Simulation summary

1. CHC(C)CH(O)CC* → CHC(C)CHO* + C2* on Ir(100): harmonic transition-state theory on RPBE//rev-vdW-DF2 log10(k_f/s⁻¹) at 200 °C 10.1, log10(k_f/s⁻¹) at 300 °C 10.6, log10(k_f/s⁻¹) at 400 °C 11.0, common logarithm of the rate constant of the back reaction in s⁻¹ per site, at 300 °C and unit coverages 2.6